Computed values

r²SCAN+rVV10 run on anatase-type TiO₂ containing 1 interstitial H and 1 Ti-site Dy for every 16 formula units, cell relaxed to zero stress, most favorable configuration found, in space group Pm (remark: not checked against measurements) finished: mean bond length of Ti = 1.944 Å, shortest bond of Ti = 1.825 Å, effective coordination number of Ti = 5.8, largest displacement of Ti from its ideal site = 0.17 Å, mean bond length of Dy = 2.180 Å, shortest bond of Dy = 2.119 Å
r²SCAN+rVV10 run on alpha-PbO₂-type polymorph of TiO₂ with 1 strontium and 2 tantalum co-substituted for titanium in every 16 formula units, stress-free P1 structure, lowest-energy arrangement identified (remark: not checked against measurements; the α-PbO2-type cell is partly reconstructed; the α-PbO2-type cell's phonons weren't tested) finished: mean bond length of Ti = 1.939 Å, effective coordination number of Ti = 5.4, mean bond length of Sr = 2.368 Å, effective coordination number of Sr = 6.4, mean bond length of Ta = 1.993 Å, effective coordination number of Ta = 5.9